Computed values

trigonal Ir1 La1 O6 Sb1 (space group P-31c) by SevenNet-l3i5 (machine-learned potential) -> average volume per atom 14.3 Å^3/atom
BaCaAsH (space group P63mc) by HLE17 -> m$_{e}$* 1.40 m_e
Ba2SnIn (space group Cm) by r²SCAN -> unit cell dimension a 8.353 Å, cell length b 4.823 Å, c lattice constant 9.768 Å, density 4.473 g cm⁻³, average nearest-neighbor distance 3.198 Å, lattice angle β of the conventional cell 106.5 deg
rhombohedral intermetallic LaPdCuZn (space group R3m) by WC (remark: doubtful: it includes the strain energy of another functional's geometry) -> ΔH$_{f}$ -0.42 eV/atom
orthorhombic Cs$_{2}$Li$_{2}$RhO$_{4}$ (cesium lithium rhodium oxide) (space group Immm) by SCAN+rVV10 -> magnetic moment 0.11 μB/atom
monoclinic Pt2 Se5 Te3 Zr2 (space group Pm), [010] axis strained uniaxially by +1.6% by LDA -> density of states within about 0.4 eV of the Fermi energy 0.230 states/eV per atom
trigonal intermetallic Co$_{2}$Cu$_{3}$In$_{5}$ (space group P3m1) by MS-B86bl -> magnetic moment 0.29 μB/atom
trigonal PtAuAs$_{2}$ (platinum gold arsenide) (space group P-3m1) by PBEsol -> min. optical phonon freq. at Γ (imag. as negative) 29.74 cm-1
FeCuGe (space group Cmcm) by GAM -> density of states within about 0.4 eV of the Fermi energy 0.562 states/eV per atom, largest local magnetic moment (spin contribution) 2.408 μB
tetragonal intermetallic Hf$_{5}$Ag$_{3}$ (space group P4/mmm) by PET-OMat-S (machine-learned potential) -> Hill shear modulus 45.70 GPa, Young's modulus (Voigt–Reuss–Hill average) 120.2 GPa, C$_{11}$ 162.8 GPa, C$_{12}$ 65.91 GPa, C$_{13}$ 90.50 GPa, C$_{33}$ 158.2 GPa
hexagonal intermetallic EuCu$_{2}$Al$_{3}$ (space group P6/mmm) by PBEsol -> average volume per atom 16.9 Å^3/atom
tetragonal CdCuZn$_{2}$Se$_{4}$ (cadmium copper zinc selenide) (space group I-42m) by r²SCAN -> density of states within about 0.2 eV of the Fermi energy 0.601 states/eV per atom
orthorhombic Y$_{2}$O$_{3}$ (yttrium oxide) (space group Pbca), lattice fixed to that of In$_{2}$O$_{3}$ by GW (G0W0 from PBE) -> calculated E$_{gap}$ 6.13 eV; vs measured: unstrained Y2O3 (Ia-3): band gap 5.6 eV (approximate)
tetragonal intermetallic Ta$_{3}$W$_{4}$ (space group I4/mmm) by PBEsol -> min. optical phonon freq. at Γ (imag. as negative) 67.49 cm-1
2H-LiTaS$_{2}$, [1-100] axis strained uniaxially by -1% by PBEsol -> harmonic average of the effective mass of holes over crystal directions 0.620 m_e, strain energy 1.038 meV per atom, longitudinal stress in uniaxial tension (+) or compression (−) -1.985 GPa
orthorhombic MoNbS$_{4}$ (molybdenum niobium sulfide) (space group Pmmn) by rVV10 -> density of states within about 0.4 eV of the Fermi energy 0.558 states/eV per atom, Hill shear modulus 28.07 GPa, Young's modulus (Voigt–Reuss–Hill average) 71.79 GPa, isotropic Poisson ratio (VRH) 0.279